Calculated properties

rhombohedral Bi$_{2}$Se$_{3}$(0001)/rhombohedral RbLuS$_{2}$(0001)
functional: r²SCAN+rVV10 with HSE06 band edges
valence offset (film less substrate): -1.10 eV

cubic CuI(110)/cubic CdSe(110)
functional: r²SCAN+rVV10 with dielectric-dependent hybrid r²SCAN band edges
remark: not checked against measurements
valence offset (film less substrate): 0.80 eV
conduction offset (film less substrate): 1.98 eV

cubic GaP(110)/cubic ZnSe(110)
functional: r²SCAN+rVV10 with HSE06 band edges
valence offset (film less substrate): 0.40 eV

rhombohedral AlF$_{3}$(0001)/rhombohedral MoS$_{2}$(0001)
functional: r²SCAN+rVV10 with HSE06 band edges
valence offset (film less substrate): -8.76 eV
conduction offset (film less substrate): 0.58 eV

cubic Ge(100)/orthorhombic BaTiO$_{3}$(100)
functional: r²SCAN+rVV10 with HSE06 band edges
valence offset (film less substrate): 3.21 eV
conduction offset (film less substrate): 0.37 eV
experiment: the interface of Ge with BaTiO3: conduction band offset 0.1 eV (in size, approximate; epitaxial a-axis film on Ge with half-monolayer Sr template)

antifluorite Na$_{2}$Te(110)/Ruddlesden-Popper Ba$_{2}$ZrS$_{4}$(001)
functional: r²SCAN+rVV10 with HSE06 band edges
valence offset (film less substrate): 0.42 eV
conduction offset (film less substrate): 1.77 eV

cubic CsF(100)/tetragonal LuPO$_{4}$(110)
functional: r²SCAN+rVV10 with HSE06 band edges
valence offset (film less substrate): -0.42 eV
conduction offset (film less substrate): -1.36 eV

Pnnm FeP2(010) on P21/m TiS3(001)
functional: r²SCAN+rVV10 with HSE06 band edges
valence offset (film less substrate): -0.46 eV
conduction offset (film less substrate): 0.07 eV

tetragonal HfO$_{2}$(001)/tetragonal BiOI(001)
functional: r²SCAN+rVV10 with HSE06 band edges
valence offset (film less substrate): -2.03 eV

I-42d CdGeAs2(100) on P-42m AgIn5Se8(001)
functional: r²SCAN+rVV10 with HSE06 band edges
valence offset (film less substrate): 1.60 eV
conduction offset (film less substrate): 0.88 eV

tetragonal PbTiO$_{3}$(100)/cubic ZnSe(110)
functional: r²SCAN+rVV10 with HSE06 band edges
valence offset (film less substrate): -0.63 eV
conduction offset (film less substrate): -0.11 eV

orthorhombic Sb$_{2}$S$_{3}$(100)/orthorhombic YF$_{3}$(010)
functional: r²SCAN+rVV10 with HSE06 band edges
valence offset (film less substrate): 4.43 eV
conduction offset (film less substrate): -4.10 eV

tetragonal InGaAs$_{2}$(112) [zincblende (110)]/tetragonal AlInAs$_{2}$(100) [zincblende (110)], fit 3
functional: r²SCAN+rVV10 with dielectric-dependent hybrid r²SCAN band edges
remark: not checked against measurements
valence offset (film less substrate): 0.31 eV
conduction offset (film less substrate): -0.69 eV

monoclinic Ga$_{2}$Se$_{3}$(010)/cubic GaP(110)
functional: r²SCAN+rVV10 with HSE06 band edges
valence offset (film less substrate): -0.58 eV
conduction offset (film less substrate): -0.73 eV

R-3m Ba3As2O8(0001) on Pnma LaBO3(011)
functional: r²SCAN+rVV10 with HSE06 band edges
valence offset (film less substrate): 0.02 eV
conduction offset (film less substrate): -0.45 eV

cubic ZnSe(110)/orthorhombic CaTiO$_{3}$(001)
functional: r²SCAN+rVV10 with HSE06 band edges
valence offset (film less substrate): 2.69 eV
conduction offset (film less substrate): 1.10 eV

I-42d ZnSnP2(100) on F-43m ZnSe(100), fit 2
functional: r²SCAN+rVV10 with HSE06 band edges
remark: not checked against measurements
valence offset (film less substrate): 0.23 eV
conduction offset (film less substrate): -0.40 eV

Ia-3 Lu2O3(110) on Ia-3 Y2O3(110)
functional: r²SCAN+rVV10 with HSE06 band edges
valence offset (film less substrate): 0.20 eV
conduction offset (film less substrate): 0.24 eV

orthorhombic InPO$_{4}$(011)/cubic LiBr(100)
functional: r²SCAN+rVV10 with HSE06 band edges
valence offset (film less substrate): -1.45 eV
conduction offset (film less substrate): -3.06 eV

trigonal SrSb$_{2}$O$_{6}$(10$\bar{1}$2)/tetragonal Ca$_{2}$ZnN$_{2}$(001)
functional: r²SCAN+rVV10 with HSE06 band edges
valence offset (film less substrate): -4.00 eV
conduction offset (film less substrate): -0.75 eV

tetragonal AgAlSe$_{2}$(101)/tetragonal AgGaSe$_{2}$(101)
functional: hybrid DFT (HSE06)
remark: not checked against measurements
valence offset (film less substrate): -0.30 eV
conduction offset (film less substrate): 0.61 eV

hexagonal WS$_{2}$(0001)/trigonal SrMg$_{2}$N$_{2}$(0001)
functional: r²SCAN+rVV10 with HSE06 band edges
valence offset (film less substrate): -0.58 eV
conduction offset (film less substrate): -2.02 eV

zinc-blende BeTe(110)/tetragonal Si$_{3}$Ge(112) [diamond structure (110)]
functional: r²SCAN+rVV10
remark: not checked against measurements
valence offset (film less substrate): -0.50 eV
conduction offset (film less substrate): 1.08 eV

cubic MgS(100)/α-BaCu$_{2}$S$_{2}$(100)
functional: r²SCAN+rVV10 with HSE06 band edges
valence offset (film less substrate): -1.58 eV
conduction offset (film less substrate): 0.23 eV